Simulation summary

We ran r2SCAN on an In atom (bonded to 6 O; 2.32 Å from the defect) at interstitial H (charge +1; as a hydroxyl; nearest metals In at 2.3 Å, In at 2.6 Å, In at 2.7 Å, In at 2.7 Å and Ga at 3.0 Å) in amorphous In-Ga mixed oxide with a molar In-to-Ga ratio of 2:1 (remark: such values missed their lab check, which had only other elements; a learned potential made the glass) and found that its indium-115 quadrupolar coupling C_Q is -252 MHz and its electric field gradient asymmetry parameter is 0.55.
When an In atom (bonded to 6 O at 2.12 to 2.23 Å) in a-In–Ga–Zn–O with cation ratio In:Ga:Zn = 3:2:1 (non-defective cell, melt-quench realization 4) is calculated with r2SCAN (remark: such values missed their lab check, which had only other elements; a learned potential made the glass), the indium-115 quadrupolar coupling C_Q is 153 MHz and the electric field gradient asymmetry parameter is 0.30.
We ran HSE06 on r2SCAN geometries on an In atom (bonded to 6 O at 2.11 to 2.38 Å) (the higher in coupling of 2 such) in amorphous In-Ga-Zn oxide (In:Ga:Zn = 1:2:1) (defect-free, quenched sample 7) (remark: such values missed their lab check, which had only other elements; a learned potential made the glass; the sign means little, as η is near 1) and found that its indium-115 quadrupolar coupling C_Q is 181 MHz.
When an In atom (bonded to 6 O; 4.00 Å from the defect) at interstitial H (charge -1; as a hydroxyl; nearest metals Zn at 2.6 Å, Ga at 2.7 Å, In at 2.7 Å, In at 2.7 Å and Zn at 3.1 Å) in a-In–Ga–Zn–O with cation ratio In:Ga:Zn = 2:1:1 is calculated with r2SCAN (remark: such values missed their lab check, which had only other elements; a learned potential made the glass; it may ionize in a larger cell; metals trap two of the electrons, and in HSE06 such forms are almost never as stable as charge +1), the indium-115 quadrupolar coupling C_Q is -96 MHz and the electric field gradient asymmetry parameter is 0.76.
When an In atom (bonded to 5 O; to 4 O without the defect; 2.64 Å from the defect) at interstitial H (charge +1; as a hydroxyl; nearest metals In at 2.6 Å, In at 2.7 Å, In at 3.1 Å, In at 3.3 Å and In at 3.4 Å) in amorphous In2O3 is calculated with LAK on r2SCAN geometries (remark: such values missed their lab check, which had only other elements; a learned potential made the glass; includes a lasting rearrangement of the glass), the indium-115 quadrupolar coupling C_Q is -262 MHz.
We ran HSE06 on r2SCAN geometries on an In atom (bonded to 6 O at 2.04 to 2.58 Å) in a-In–Ga–Zn–O with cation ratio In:Ga:Zn = 1:4:1 (non-defective cell, melt-quench realization 7) (remark: such values missed their lab check, which had only other elements; a learned potential made the glass) and found that its indium-115 quadrupolar coupling C_Q is -230 MHz.
We ran HSE06 on r2SCAN geometries on an In atom (with a share of the trapped electrons; neighbours O at 2.08, 2.23, 2.29 and 2.34 Å; nearest metal In at 2.87 Å; 2.04 Å from the defect) at an O vacancy holding one H (charge -1; as H on metal; the missing O was bonded to 4 In; nearest metals In at 2.0 Å, In at 2.1 Å, In at 2.3 Å, In at 2.4 Å and In at 3.8 Å) in amorphous In-Ga mixed oxide with a molar In-to-Ga ratio of 1:1 (remark: such values missed their lab check, which had only other elements; a learned potential made the glass; it may ionize in a larger cell; metals trap two of the electrons, and in HSE06 such forms are almost never as stable as charge +1) and found that its indium-115 quadrupolar coupling C_Q is -404 MHz and its electric field gradient asymmetry parameter is 0.76.
We ran HSE06 on r2SCAN geometries on an In atom (bonded to 5 O at 2.09 to 2.32 Å) in a-In–Ga–Zn–O with cation ratio In:Ga:Zn = 4:1:1 (non-defective cell, melt-quench realization 5) (remark: such values missed their lab check, which had only other elements; a learned potential made the glass) and found that its indium-115 quadrupolar coupling C_Q is -230 MHz.
When an In atom (bonded to 6 O at 2.12 to 2.19 Å) in amorphous In-Ga mixed oxide with a molar In-to-Ga ratio of 3:1 (non-defective cell, melt-quench realization 6) is calculated with HSE06 on r2SCAN geometries (remark: such values missed their lab check, which had only other elements; a learned potential made the glass), the indium-115 quadrupolar coupling C_Q is 106 MHz.
We ran HSE06 on r2SCAN geometries on an In atom (bonded to 6 O; 3.87 Å from the defect) at an O vacancy holding one H (charge -1; as H on metal; the missing O was bonded to 3 In; nearest metals In at 1.7 Å, In at 1.9 Å, In at 2.2 Å, In at 3.3 Å and In at 3.7 Å) in amorphous In-Zn oxide (In:Zn = 2:1) (remark: such values missed their lab check, which had only other elements; a learned potential made the glass; it may ionize in a larger cell; metals trap two of the electrons, and in HSE06 such forms are almost never as stable as charge +1) and found that its indium-115 quadrupolar coupling C_Q is -323 MHz.
We ran HSE06 on r2SCAN geometries on an In atom (bonded to 6 O; 3.33 Å from the defect) at an O vacancy holding one H (charge +1; as H on metal; the missing O was bonded to 2 In and 2 Zn; nearest metals Zn at 1.9 Å, In at 2.1 Å, In at 2.2 Å, Zn at 2.3 Å and Zn at 3.0 Å) in amorphous In-Zn oxide (In:Zn = 1:1) (remark: such values missed their lab check, which had only other elements; a learned potential made the glass) and found that its indium-115 quadrupolar coupling C_Q is 252 MHz.
When an In atom (bonded to 5 O; 3.96 Å from the defect) at interstitial H (charge +1; as a hydroxyl; nearest metals Zn at 2.4 Å, Zn at 2.4 Å, In at 2.6 Å, Ga at 2.7 Å and In at 2.9 Å) in a-In–Ga–Zn–O with cation ratio In:Ga:Zn = 5:1:6 is calculated with r2SCAN (remark: such values missed their lab check, which had only other elements; a learned potential made the glass), the indium-115 quadrupolar coupling C_Q is 137 MHz and the electric field gradient asymmetry parameter is 0.33.
We ran r2SCAN on an In atom (with a share of the trapped electrons; neighbours O at 2.18, 2.20, 2.29, 2.33 and 2.41 Å; nearest metal In at 3.11 Å; 1.89 Å from the defect) at an O vacancy with one H 2.6 Å away (charge -1; as H on metal; the missing O was bonded to 2 In and 1 Zn; the metals nearest to the vacant site are In at 1.5 Å, In at 1.9 Å, Zn at 3.3 Å, Zn at 3.4 Å and Zn at 3.5 Å) in InGaZnO$_4$ in a low-density amorphous state at 5.53 g/cm³ (remark: such values missed their lab check, which had only other elements; a learned potential made the glass; the structure isn't a minimum in HSE06; metals trap two of the electrons, and in HSE06 such forms are almost never as stable as charge +1) and found that its indium-115 quadrupolar coupling C_Q is 157 MHz and its electric field gradient asymmetry parameter is 0.73.
When an In atom (bonded to 5 O at 2.09 to 2.25 Å) in a-In–Ga–Zn–O with cation ratio In:Ga:Zn = 2:1:3 (non-defective cell, melt-quench realization 6) is calculated with r2SCAN (remark: such values missed their lab check, which had only other elements; a learned potential made the glass), the indium-115 quadrupolar coupling C_Q is 121 MHz and the electric field gradient asymmetry parameter is 0.73.
When an In atom (bonded to 5 O; 3.94 Å from the defect) at an O vacancy holding two H (charge 0; as two H on metals; the missing O was bonded to 3 Ga; nearest metals Ga at 1.9 Å, Ga at 2.0 Å, Ga at 2.1 Å, Ga at 3.7 Å and Ga at 3.9 Å) in amorphous In-Ga mixed oxide with a molar In-to-Ga ratio of 1:5 is calculated with LAK on r2SCAN geometries (remark: such values missed their lab check, which had only other elements; a learned potential made the glass), the indium-115 quadrupolar coupling C_Q is 100 MHz.
When an In atom (bonded to 4 O and 1 H; to 5 O without the defect; 2.16 Å from the defect) at an O vacancy holding one H (charge -1; as H on metal; the missing O was bonded to 3 In; nearest metals In at 1.9 Å, In at 2.2 Å, In at 2.2 Å, Zn at 3.5 Å and Zn at 3.5 Å) in a-In–Ga–Zn–O with cation ratio In:Ga:Zn = 3:1:2 is calculated with r2SCAN (remark: such values missed their lab check, which had only other elements; a learned potential made the glass; it may ionize in a larger cell; metals trap two of the electrons, and in HSE06 such forms are almost never as stable as charge +1; includes a lasting rearrangement of the glass; the sign means little, as η is near 1), the indium-115 quadrupolar coupling C_Q is -147 MHz and the electric field gradient asymmetry parameter is 0.92.
We ran r2SCAN on an In atom (bonded to 4 O at 2.00 to 2.13 Å) in amorphous In-Zn mixed oxide with a molar In-to-Zn ratio of 5:1 (non-defective cell, melt-quench realization 4) (remark: such values missed their lab check, which had only other elements; a learned potential made the glass; the sign means little, as η is near 1) and found that its indium-115 quadrupolar coupling C_Q is -204 MHz and its electric field gradient asymmetry parameter is 0.95.
When an In atom (bonded to 6 O at 2.03 to 2.45 Å) in amorphous In-Ga-Zn oxide (In:Ga:Zn = 3:1:1) (defect-free, quenched sample 8) is calculated with r2SCAN (remark: such values missed their lab check, which had only other elements; a learned potential made the glass), the indium-115 quadrupolar coupling C_Q is 187 MHz and the electric field gradient asymmetry parameter is 0.84.
We ran r2SCAN on an In atom (bonded to 5 O; to 6 O without the defect; 2.12 Å from the defect) at an O vacancy with one H 2.1 Å away (charge -1; as H on metal; the missing O was bonded to 3 In and 1 Zn; the metals nearest to the vacant site are Zn at 1.7 Å, In at 1.7 Å, In at 2.1 Å, In at 2.6 Å and Zn at 3.6 Å) in amorphous In-Ga-Zn oxide (In:Ga:Zn = 2:1:2) (remark: such values missed their lab check, which had only other elements; a learned potential made the glass; it may ionize in a larger cell; metals trap two of the electrons, and in HSE06 such forms are almost never as stable as charge +1) and found that its indium-115 quadrupolar coupling C_Q is 193 MHz and its electric field gradient asymmetry parameter is 0.33.
When an In atom (bonded to 6 O; 2.87 Å from the defect) at interstitial H (charge +1; as a hydroxyl; nearest metals Ga at 2.5 Å, In at 2.6 Å, Ga at 2.7 Å, In at 2.9 Å and Ga at 2.9 Å) in amorphous In-Ga-Zn oxide (In:Ga:Zn = 2:3:1) is calculated with LAK on r2SCAN geometries (remark: such values missed their lab check, which had only other elements; a learned potential made the glass), the indium-115 quadrupolar coupling C_Q is 165 MHz.
We ran r2SCAN on an In atom (with a share of the trapped electrons; neighbours O at 2.18, 2.21, 2.25 and 2.56 Å; nearest metal In at 3.06 Å; 3.71 Å from the defect) at interstitial H (charge -1; as a hydroxyl; nearest metals Ga at 2.4 Å, In at 2.8 Å, Ga at 2.9 Å, Ga at 3.1 Å and Ga at 3.4 Å) in amorphous In-Ga oxide (In:Ga = 1:2) (remark: such values missed their lab check, which had only other elements; a learned potential made the glass; metals trap two of the electrons, and in HSE06 such forms are almost never as stable as charge +1) and found that its indium-115 quadrupolar coupling C_Q is -316 MHz and its electric field gradient asymmetry parameter is 0.55.
We ran r2SCAN on an In atom (bonded to 5 O; 3.92 Å from the defect) at an O vacancy (charge +2; the missing O was bonded to 4 In; nearest metals In at 2.1 Å, In at 2.4 Å, In at 2.4 Å, In at 2.7 Å and In at 3.6 Å) in a-In–Ga–Zn–O with cation ratio In:Ga:Zn = 10:1:1 (remark: such values missed their lab check, which had only other elements; a learned potential made the glass; the sign means little, as η is near 1) and found that its indium-115 quadrupolar coupling C_Q is 198 MHz and its electric field gradient asymmetry parameter is 0.99.
When an In atom (bonded to 6 O at 2.10 to 2.46 Å) in amorphous In-Zn mixed oxide with a molar In-to-Zn ratio of 1:2 (non-defective cell, melt-quench realization 5) is calculated with r2SCAN (remark: such values missed their lab check, which had only other elements; a learned potential made the glass), the indium-115 quadrupolar coupling C_Q is 141 MHz and the electric field gradient asymmetry parameter is 0.70.
When an In atom (bonded to 6 O at 2.10 to 2.48 Å) in a-In–Ga–Zn–O with cation ratio In:Ga:Zn = 1:1:4 (non-defective cell, melt-quench realization 6) is calculated with HSE06 on r2SCAN geometries (remark: such values missed their lab check, which had only other elements; a learned potential made the glass), the indium-115 quadrupolar coupling C_Q is 377 MHz.
We ran HSE06 on r2SCAN geometries on an In atom (bonded to 6 O; 3.74 Å from the defect) at interstitial H (charge -1; as H on metal; nearest metals Zn at 1.6 Å, In at 1.9 Å, Ga at 2.5 Å, Ga at 3.0 Å and Ga at 3.4 Å) in a-In–Ga–Zn–O with cation ratio In:Ga:Zn = 1:1:2 (remark: such values missed their lab check, which had only other elements; a learned potential made the glass; usually not the lowest form at this charge; includes a lasting rearrangement of the glass) and found that its indium-115 quadrupolar coupling C_Q is 141 MHz.
When an In atom (bonded to 5 O; 3.03 Å from the defect) at an O vacancy holding two H (charge 0; as two H on metals; the missing O was bonded to 2 In and 2 Zn; nearest metals In at 2.1 Å, Zn at 2.3 Å, In at 2.4 Å, Zn at 2.6 Å and Zn at 3.7 Å) in a-In–Ga–Zn–O with cation ratio In:Ga:Zn = 5:1:3 is calculated with HSE06 on r2SCAN geometries (remark: such values missed their lab check, which had only other elements; a learned potential made the glass), the indium-115 quadrupolar coupling C_Q is 264 MHz.